Simulation summary

TASK predicts that CaCuN [P42/mmc] has a mean electron mass of 0.18 m_e.
HSE06 gives Zn2HgGe3As6 [C2] a density of states within about 0.4 eV of the Fermi level of 0.055 states/eV per atom.
r²SCAN gives Hf4AgCu [P4/mmm] a volume of 19.5 Å³/atom.
PBEsol gives GeSi3 [P-3m1] a bulk modulus of 88 GPa.
HSE06 predicts that RuPb [Pm-3m] (remark: without LO-TO splitting) has a top optical phonon of 138 cm-1.
PBEsol predicts that Ba4SbICl4 [Cm] (+1.5% strain along [010], no Poisson relaxation) has an energy relative to the unstrained cell of 0.970 meV/atom and a uniaxial stress, positive in tension of 0.553 GPa.
LDA gives MgRh2 [Fd-3m] an energy of formation of -0.20 eV/atom.
PBEsol+DMFT predicts that Mo2RuAl [Immm] has a computed band gap of 0.00 eV.
HSE06 gives GeSnO3 [R-3] (constrained to the CdSnO3 lattice) a computed smallest direct gap of 2.237 eV.
PBEsol predicts that ZrSe2 [P21/m] has a volume of 22.5 Å³/atom.
PET-OMAD-S+D3(BJ) (machine-learned potential) gives Bi4SSeTe4 [Pm] a lowest optical phonon at the zone centre (negative if imaginary) of 38.09 cm⁻¹.
LDA predicts that BaSiCl5F [I4mm] (remark: doubtful: the cell and its end members may not have kept one structure) has an energy of mixing from BaSiF6 and BaSiCl6 in the Fm-3m structure of -8.078 meV/atom.
PBEsol+U gives GaVO4 [F-43m] (on the lattice of AlVO4) (remark: without LO-TO splitting) a top optical phonon of 1094 cm-1.
optB86b-vdW gives MnCoNi10 [C2/m] a computed band gap of 0.00 eV.
In the lab, unstrained BaSi2 (Pnma) shows a band gap of 1.3 eV. evGW@r²SCAN gives orthorhombic BaSi2 (ε_biax = +0.8% in the (010) plane) a computed band gap of 1.58 eV.
r²SCAN gives Nb6SbAl [Pm-3] (constrained to the Nb6WAl lattice) a density of states within about 0.2 eV of the Fermi level of 1.264 states/eV per atom.
HSE06 gives MgZn3Ge4O12 [C2] (remark: doubtful: it includes the strain energy of another functional's geometry) an energy of mixing from MgGeO3 and ZnGeO3 in the C2/c structure of -1.918 meV/atom.
PET-OMat-S (machine-learned potential) predicts that Zr3RuCd2 [P4/mmm] has a lowest optical phonon at the zone centre (negative if imaginary) of 55.78 cm⁻¹.
PBEsol gives Li2MgZrSe4 [P2/m] a mean electron mass of 0.32 m_e.
HSE12s gives ZrHfNbN3 [P3m1] a density of states within about 0.2 eV of the Fermi level of 0.275 states/eV per atom.
r²SCAN gives BaSr [Cmmm] an energy of formation of 0.00 eV/atom.
SevenNet-l3i5 (machine-learned potential) gives SrRuRhP2 [I-4m2] (remark: without LO-TO splitting) a top optical phonon of 376 cm-1.
HISS gives LaRu2Si2B [P4/mmm] (constrained to the LaRu2Al2B lattice) a density of states within about 0.2 eV of the Fermi level of 0.290 states/eV per atom.
BLYP predicts that YRh2Zn3 [P6/mmm] has a density of states within about 0.2 eV of the Fermi level of 0.599 states/eV per atom.
r²SCAN+SOC gives Ca2Li3Ga [Cm] (remark: doubtful: it includes the strain energy of another functional's geometry) an energy of formation of -0.17 eV/atom.
r²SCAN predicts that AgInSn2 [P4/mmm] (shear strain of +2.25% between the [100] and [001] directions) has a computed band gap of 0.00 eV.
r²SCAN predicts that Na2LiTaSSe3 [Cm] has an energy of formation of -1.20 eV/atom.
r²SCAN predicts that Mg2CdZnO4 [Pmmm] has a lowest optical phonon at the zone centre (negative if imaginary) of 126.8 cm⁻¹, a mean electronic relative permittivity of 4.085 and a long-wavelength refractive index (mean over directions) of 2.021.
r²SCAN predicts that Hf2GaBi3 [P-4m2] (-3% biaxial strain in the (001) plane) (remark: without LO-TO splitting) has a top optical phonon of 196 cm-1.
HSE06 predicts that Ta3W2Mo [P4/mmm] has a lowest optical phonon at the zone centre (negative if imaginary) of 57.93 cm⁻¹.
LDA predicts that NiFeSe2 [P-4m2] (remark: not the ground state) has a density of states within about 0.2 eV of the Fermi level of 0.925 states/eV per atom, a mean Fermi velocity of 2.319 10⁵ m/s, a spin polarisation near the Fermi level of 52.22 % and a largest spin moment on one atom of 1.527 μB.
LDA predicts that Pb3Si5 [Cm] has a volume of 25.2 Å³/atom.